r2SCAN+rVV10 gives HCl adsorbed on Ge(100)-(2×1), with one H on each dimer atom (coverage 0.78 per nm², intact) a min. nonbonded d(H···H), adsorbate-surface of 1.83 Å and a largest Cl-H bond length change, adsorbed minus free molecule of 0.014 Å.
r2SCAN+rVV10 gives Pca2₁ HfO2 with 3.12% Mg on cation sites, compensated by vacancies on 1.56% of O sites ((111) film, -3% biaxial strain, Hf31MgO63 SQS cell, homogeneous polarization switching via the tetragonal phase) a mean anion–cation relative displacement of 0.566 Å and an anion effective charge Z_eff averaged over its displacement of -1.96 e.